Within r²SCAN, the (010) surface of YBiTe3 [Fddd] is found to have a surface energy γ of 0.27 J m⁻². The (211) surface of MgTe [F-43m] was studied in r2SCAN+rVV10, where its surface energy γ equals 0.63 J m⁻². The (11-20) surface of Mg2TeSe [P63/mmc] was studied in r2SCAN+rVV10, where its surface energy γ equals 0.63 J m⁻². Within r²SCAN, the (10-2) face of Fe2CoP6 [P-1] (treated as non-magnetic) (remark: may be polar) is found to have a surface energy γ of 1.79 J m⁻². The (100) face of Ca2TaSi6N11 [P4bm] was studied in r²SCAN, where its surface energy γ equals 1.93 J m⁻². Within r2SCAN+U, the (210) face of Cs2NiO4 [Pnma] (treated as non-magnetic) (remark: may be polar) is found to have a surface energy γ of 0.35 J m⁻². Within r²SCAN, the (110) face of TiSi39C40 [Cm] (remark: may be polar) is found to have a surface energy γ of 3.32 J m⁻². Within r2SCAN+rVV10, the (010) face of HfSn2S4 [Pbam] is found to have a surface energy γ of 0.27 J m⁻².